DFT results

At the r2SCAN molecular dynamics level, the recoil ejection of NH3 from the surface of TiN (100) (bare starting surface, added hydrogen coverage 11.2 nm⁻²) (0.71 nm² cell, 0 K, initial velocity along the outward normal given to the whole NH3 unit, which is anchored by 1 N-Ti bond and whose N sits 0.49 Å below the top atom) (remark: not checked against measurements; may be off, as the trajectory didn't conserve energy well; the threshold for a recoil of one of its atoms alone could be quite different) shows a threshold recoil energy E_th of 1.12 eV and a recoil-threshold to frozen-atom-removal energy ratio of 0.96.